ZrBe [Cmcm, no. 63] / r2SCAN / mean Bader basin volume (Zr) 17.8 Å³ / mean Bader basin volume (Be) 12.2 Å³
YbFe6Ge6 [P6/mmm, no. 191] / r2SCAN / mean Bader basin volume (Yb) 14.0 Å³ / mean Bader basin volume (Fe) 11.7 Å³ / mean Bader basin volume (Ge) 16.6 Å³